{"compound": "wurtzite AlN", "space_group": "P63mc", "system": "C on N's site next to Ti on Al's site, charge +1, spin 1/2, about C3v symmetry, nucleus: N with 4 Al at 1.89 to 1.93 Å, 5.04 Å from the atom with the most spin", "method": "HSE06 hybrid DFT", "isotropic ¹⁴N hyperfine coupling a [MHz]": 0.29, "axial ¹⁴N hyperfine coupling b (A∥ = a + 2b) [MHz]": 0.32, "quadrupole coupling eQVzz/h of ¹⁴N [MHz]": 0.23, "field-gradient asymmetry η": 0.00, "net spin on the atom (in its Voronoi cell) [electrons]": 0.005, "net p spin on the atom (in its PAW sphere) [electrons]": 0.003}
{"compound": "BN", "space_group": "F-43m", "system": "Mn on B's site, charge +1, spin 1/2, about D2d symmetry, nucleus: N with 3 B at 1.55 to 1.57 Å and 1 Mn at 1.75 Å, 1.75 Å from the atom with the most spin, mean of 4 alike", "method": "DD-PBE0 on HSE06 geometries", "isotropic ¹⁴N hyperfine coupling a [MHz]": -4.44, "axial ¹⁴N hyperfine coupling b (A∥ = a + 2b) [MHz]": -1.64, "net spin on the atom (in its Voronoi cell) [electrons]": -0.018}